DFT results

We ran PBE on In3Ga5P6AsSb (Cm) and found that its ΔE_mix vs. Cm In₈P₆AsSb and Cm Ga₈P₆AsSb is 20.28 meV/atom.